DFT results

Ag$_2$Cu$_7$Al$_3$ in Imm2, (010)-oriented surface, 5.5 Å thin film
functional: HISS
computed E$_{gap}$: 0.00 eV

KHS in Cmcm, P-for-S substitution, substituted fraction x = 1/8
functional: PET-OMat-S+D3(BJ) (machine-learned potential)
ΔE$_{sub}$: 2.85 eV

TiSn$_4$S$_9$Se in Cm
functional: r²SCAN+rVV10
hole effective mass (harmonic mean over directions): 0.719 m_0

Y$_3$Sc$_2$SiTe$_5$ in C2/m
functional: r²SCAN
DOS within ~0.4 eV of E$_F$: 0.301 states/eV per atom
alloy formation enthalpy from the C2/m parent compounds Sc$_5$SiTe$_5$ and Y$_5$SiTe$_5$: 11.91 meV per atom

CdAt2 in R-3m, neutral At-on-Cd antisite (site 1 of 2), 24-atom cell
functional: mBJ
remark: doubtful: the moment doesn't fit the electron count, so bands are partly filled on this k-mesh
computed largest E$_g$ near the Fermi energy: 0.645 eV
computed highest occupied to lowest unoccupied eigenvalue gap: 0.000 eV

Hf2Zr10AlGaSb4 in Imm2
functional: GGA-PBEsol
average volume per atom: 21.3 Å³/atom

YScNi$_2$Zn in Imm2
functional: GGA-PBEsol
remark: without LO-TO splitting
ω$_{max}$(Γ): 239 cm-1

Ag$_5$Pb$_2$O$_6$ in P$\bar{3}$1m, Bi-for-Ag substitution (3-fold site), substituted fraction x = 1/10
functional: GGA-PBEsol
ΔE$_{sub}$: -0.65 eV

Mn2ZnGa in P4/mmm, Al substituting for Ga, 1 in 8
functional: r²SCAN
ΔE$_{sub}$: -0.09 eV

Fr$_2$ScAgCl$_6$ in I4/mmm, O-for-Cl substitution, substituted fraction x = 1/18
functional: GGA-PBEsol
total spin magnetic moment of the cell: 1 μ_B
maximum local spin moment: 0.157 μ_B

YTiSi$_2$O$_7$ in C2
functional: MACE-MPA-0 (machine-learned potential)
isotropic shear modulus μ (Hill approximation): 51.29 GPa
E$_{VRH}$: 135.4 GPa
Poisson's ratio (Voigt–Reuss–Hill average): 0.320

Nb2Co3Al in P63/mmc, (10-10) surface, 12.6 Å film
functional: HSE
remark: doubtful: it includes the strain energy of another functional's geometry
specific surface energy: 2.78 J/m2

Pd2Te2SeS in P3m1, sheet, 3 layers
functional: DFT-LDA
DOS within ~0.2 eV of E$_F$: 0.398 states/eV per atom

Rh$_3$Cu in R$\bar{3}$m, (11$\bar{2}$0)-oriented surface, 5.3 Å thin film
functional: r²SCAN
work function φ: 4.68 eV

Y$_4$Co$_4$Ga in C2/m, neutral Y monovacancy (14-fold site), supercell of 27 atoms
functional: HSE
DOS within ~0.4 eV of E$_F$: 0.460 states/eV per atom
degree of spin polarisation around E$_F$: 4.47 %
total spin magnetic moment of the cell: 12.13 μ_B
maximum local spin moment: 1.726 μ_B

NaMnCl3 in R-3, neutral Cl interstitial, 30-atom cell
functional: r²SCAN
greatest distance moved by any host atom: 1.320 Å

PdNb2Se6 in C2/m
functional: r²SCAN+rVV10
lattice parameter a: 12.60 Å
lattice constant b: 3.386 Å
c lattice constant: 10.47 Å
mass density: 6.365 g/cc
mean distance to the closest neighbouring atom: 2.528 Å
angle β between the conventional lattice vectors a and c: 116.5 degrees

CsLuTe$_2$ in P6$_3$/mmc, (11$\bar{2}$0)-oriented surface, 6.6 Å thin film
functional: GGA-PBEsol
specific surface energy: 0.46 J/m2

Na$_2$AgP in Cmcm
functional: SCAN+rVV10
computed largest E$_g$ near the Fermi energy: 0.930 eV
computed highest occupied to lowest unoccupied eigenvalue gap: 0.930 eV

TiTa2Mo5 in I4/mmm, neutral Ta vacancy, 32-atom cell, from the pure elements
functional: r²SCAN+SOC
formation energy E$_f$: 4.49 eV

ZrCd in P4/nmm, (101) surface, 8.7 Å film
functional: HSE
computed E$_{gap}$: 0.00 eV

Ta$_5$MoN$_6$ in P31m, As-for-N substitution (next to 5 Ta), substituted fraction x = 1/18
functional: r²SCAN
remark: doubtful: two programs disagree under PBEsol
ΔE$_{sub}$: 6.08 eV

Cs$_2$HfCl$_4$Br$_2$ in C2/m, (100)-oriented surface, 6.4 Å thin film
functional: HISS+SOC
computed minimum vertical band gap: 5.576 eV

SrVCoP$_2$ in I$\bar{4}$m2, Ni-for-Co substitution, substituted fraction x = 1/5
functional: HSE
remark: doubtful
ΔE$_{sub}$: -0.99 eV